NiCr2PaO8 (No. 119) was studied in r²SCAN+U, where its volume equals 12.5 Å³/atom.
CuPdF5 (No. 71) was studied in r2SCAN meta-GGA, where its volume equals 13.1 Å³/atom.
Within r²SCAN+rVV10, DyErSe2Br2 (No. 25) is found to have a volume of 30.1 Å³/atom.
NbRhTe2 (P21/c) was studied in r²SCAN+rVV10, where its volume equals 24.1 Å³/atom.